Calculated properties

| formula | space group | system | method | remark | surface energy [J/m2] |
|---|---|---|---|---|---|
| Rb<sub>5</sub>H<sub>4</sub>Cl (001) surface | #139 | film thickness 12.4 Å | PET-OMat-S (machine-learned potential) | - | 0.09 |
| SnFe<sub>3</sub> (0001) surface | #194 | film thickness 6.4 Å | PBE | doubtful: it includes the strain energy of another functional's geometry | 1.33 |
| ZnHgCd<sub>3</sub>Te<sub>5</sub> (010) surface | #8 | film thickness 4.5 Å | PET-OMat-S (machine-learned potential) | - | 0.14 |
| Fe<sub>2</sub>As (001) surface | #129 | film thickness 11.6 Å | PBEsol | - | 1.05 |